Simulation summary

Mg2LiInSe4 [Cm] was studied in HSE06, where its average of the 4 shortest interatomic distances from the Li site equals 2.554 Å.
Within r2SCAN, Li2HgSnTeSe3 [Cm] is found to have an average of the 4 shortest interatomic distances from the Li site of 2.590 Å.
Within HSE06, strontium thorium lithium sulfide (Sr2ThLi2S5) [C2/m, No. 12] is found to have an average of the 4 shortest interatomic distances from the Li site of 2.503 Å.
Within r2SCAN, YLiS2 [P2/m] is found to have an average of the 4 shortest interatomic distances from the Li site of 2.519 Å.
Within PBEsol, KLi4Nb2S8Tl [Pm, No. 6] is found to have an average of the 4 shortest interatomic distances from the Li site of 2.455 Å.
RbLiZnS2 [C2/c] was studied in r2SCAN, where its average of the 4 shortest interatomic distances from the Li site equals 2.477 Å.
Within r2SCAN, Li2SSnTe3Zn [Cm, No. 8] is found to have an average of the 4 shortest interatomic distances from the Li site of 2.662 Å.
CdLi2Se3SiTe [Cm, No. 8] was studied in HSE06, where its average of the 4 shortest interatomic distances from the Li site equals 2.581 Å.